Simulation summary

crystal  space group  functional  cell volume per atom [A^3/atom]
Sc2HfIr2  P-3m1  LDA  19